Simulation summary

Calculations on Fe15Rh [Pm-3m, cubic] with r2SCAN meta-GGA yield a site moments (Rh) of 0.87 μB.
Calculations on Ba6NiCu [P-31c, trigonal] with r2SCAN meta-GGA yield a site moments (Ni) of 0.17 μB.
Calculations on Ti6Co5Pt [Immm, orthorhombic] with r2SCAN meta-GGA yield a site moments (Pt) of 0.14 μB.
With r2SCAN meta-GGA, we obtain for Ba3YbNb2O9 [P-3m1, trigonal] a site moments (Yb) of 0.44 μB and a site moments (Nb) of -0.08 μB.
Calculations on Fe7Co2 [P-3m1, trigonal] with r2SCAN meta-GGA yield a site moments (Co) of 1.94 μB.
Calculations on NH4AmHP3O10 [P-1, triclinic] with r2SCAN+rVV10 yield a site moments (Am) of 5.47 μB.
Calculations on Rb2KGdI6 [C2] with r2SCAN+rVV10 yield a site moments (Gd) of 7.01 μB.
With r2SCAN+U+rVV10, we obtain for CuV2F12 [P-1] a site moments (Cu) of 0.82 μB.
With r2SCAN+rVV10, we obtain for CsAmSe2 [P6_3/mmc, hexagonal] a site moments (Am) of 6.01 μB and a site moments (Se) of -0.14 μB.
Calculations on AgPuO3 [Pnma, orthorhombic] with r2SCAN meta-GGA yield a site moments (Pu) of 2.78 μB.
With r2SCAN meta-GGA, we obtain for Ti4Ni2Pd3 [C2/m] a site moments (Ni) of 0.06 μB.
Calculations on MnNiGe [P-62m, hexagonal] with r2SCAN meta-GGA yield a site moments (Mn) of 3.64 μB and a site moments (Ni) of 0.04 μB. In the lab, MnNiGe (TiNiSi type, Pnma) shows an ordered moment of 2.75 μB (for Mn).
Calculations on CsMnSn2Cl8 [P-1, triclinic] with r2SCAN+U+rVV10 yield a site moments (Mn) of 3.75 μB.
With r2SCAN meta-GGA, we obtain for Ti2CrRu [P4/mmm] a site moments (Ti) of -0.28 μB, a site moments (Cr) of 2.05 μB and a site moments (Ru) of 0.13 μB.
With r2SCAN meta-GGA, we obtain for Ca2CoNi3As4 [P-4m2, tetragonal] a site moments (Co) of 1.50 μB.
Calculations on Sc8CoNi2 [C2/m, monoclinic] with r2SCAN meta-GGA yield a site moments (Co) of -1.08 μB.
With r2SCAN+rVV10, we obtain for Rb3Y2US6 [C2/m, monoclinic] a site moments (U) of 2.61 μB.
With r2SCAN meta-GGA, we obtain for diiron silicide (Fe2Si) [Cmcm, orthorhombic] a site moments (Si) of -0.11 μB.
With r2SCAN meta-GGA, we obtain for HfZrN [P3m1, trigonal] a site moments (Zr) of 0.04 μB.
Calculations on Rb2MgPu2S6 [C2/m] with r2SCAN+rVV10 yield a site moments (Pu) of 4.01 μB.
With r2SCAN meta-GGA, we obtain for GdWO4I [C2/m] a site moments (Gd) of 6.87 μB.
With r2SCAN meta-GGA, we obtain for ZrNi4Ru [F-43m] a site moments (Zr) of -0.19 μB, a site moments (Ni) of 0.56 μB and a site moments (Ru) of 1.04 μB.
With r2SCAN+U+rVV10, we obtain for RbCoScCl6 [C2, monoclinic] a site moments (Co) of 2.68 μB.
With r2SCAN+rVV10, we obtain for C16H20CuN4O6 [P-1, triclinic] a site moments (Cu) of 0.65 μB.